DFT results

revPBE gives a (001)-oriented surface of NaCl-type yttrium antimonide (15.5 Å thin film) a work function of 4.0 eV.